Calculations on Sb on Si's site next to Se on Si's site in diamond cubic Si (Fd-3m) (charge 0, spin 1/2, about C3v symmetry) with PBEsol on HSE06 geometries (remark: probably depends on the cell's size) yield a net spin on all the Sb atoms of 0.01 electrons, a net spin on all the Se atoms of 0.03 electrons and a net spin on all the Si atoms of 0.96 electrons.